Within r2SCAN+U, HgZnCoF6 in P-31c is found to have a principal EFG component Vzz at the Hg site of -0.26 ×10²¹ V/m², a Hg quadrupolar asymmetry parameter ηQ of 0.02, a Hg NQCC (absolute value) of 2.42 MHz and a highest pure quadrupole resonance frequency of mercury of 1.21 MHz.
Within r2SCAN, PtCo₂Zr in P4/mmm, no. 123 is found to have a Co quadrupolar asymmetry parameter ηQ of 0.27.
Within r2SCAN, ScY₃La₂ in C2/c, no. 15 is found to have a principal EFG component Vzz at the La site of 13.3 ×10²¹ V/m², a La quadrupolar asymmetry parameter ηQ of 0.08, a La NQCC (absolute value) of 66.4 MHz, a highest pure quadrupole resonance frequency of lanthanum of 14.2 MHz, a principal EFG component Vzz at the Sc site of 0.65 ×10²¹ V/m² and a Sc quadrupolar asymmetry parameter ηQ of 0.73.
Within HSE06+SOC, In₀.₁₂₅Al₀.₃₇₅Ga₀.₅N/In₀.₃₁₂₅Al₀.₄₃₇₅Ga₀.₂₅N, pseudomorphic on GaN(0001) (remark: this method failed a lab check: barrier for holes) is found to have a hole barrier from In₀.₁₂₅Al₀.₃₇₅Ga₀.₅N into In₀.₃₁₂₅Al₀.₄₃₇₅Ga₀.₂₅N of -0.164 eV.
Within r2SCAN+rVV10, the hexagonal molybdenum disulfide (0001)/rhombohedral Sb₂TeSe₂(0001) interface is found to have an interfacial dipole of 0.30 eV.
MgFeVO4 in P41 was studied in r2SCAN, where its Curie point Tc equals 258 K, its MFA critical temperature Tc equals 414 K, its spin stiffness D equals 202 meV Å² and its exchange stiffness equals 3.2 pJ/m.
Within r2SCAN+SOC, YFeRu in Imma is found to have a magnetocrystalline anisotropy energy per unit volume of 0.59 MJ/m³, a magnetic anisotropy ΔE of 0.19 meV per magnetic atom, an anisotropy field Ba of 2.4 T, a hardness parameter κ of 1.38 and a theoretical (BH)_max of 78 kJ/m³.
TcHg₂TlCl₈ in P1̄, no. 2 was studied in r2SCAN+rVV10 shifted to the HSE06 gap, where its n(589 nm) equals 2.45.
Within r2SCAN, IrTiHf in Imma, no. 74 is found to have a Hf quadrupolar asymmetry parameter ηQ of 0.02.
Holes in stannite-type SnMgCu₂Se₄ was studied in HSE06+SOC, where its maximum S²σ/τ at room temperature equals 11 ×10¹⁰ W/(m K² s), its maximum S²σ/τ at 600 K equals 36 ×10¹⁰ W/(m K² s) and its maximum S²σ/τ at 900 K equals 66 ×10¹⁰ W/(m K² s).
Ru₃Ti₅ in P4/mmm, no. 123 was studied in r2SCAN, where its number of electrons outside the atoms per formula unit equals 0.16.
Within r2SCAN, Al₄MgS₇ in Pmn2₁, no. 31 (remark: signs depend on the cell's orientation) is found to have a second harmonic generation (SHG) coefficient d33 of 0.22 pm/V.